Computed values

[LAK on r2SCAN geometries] am-InGaZnO4, O atom (bonded to 1 In and 3 Zn; 3.17 Å from the defect) at an O vacancy (charge +2; the missing O was bonded to 2 Ga and 1 Zn; nearest metals Ga at 2.3 Å, Zn at 2.4 Å, Ga at 2.4 Å, Ga at 3.1 Å and In at 3.5 Å) (remark: such values missed their lab check; a learned potential made the glass; the sign means little, as η is near 1): C_Q (e²qQ/h) of ¹⁷O = 2.58 MHz